Ti5NbRu6 [I4/mmm], neutral Ti vacancy (site 2 of 3), 24-atom cell; r2SCAN (remark: doubtful); density of states within about 0.4 eV of the Fermi level: 0.322 states/eV per atom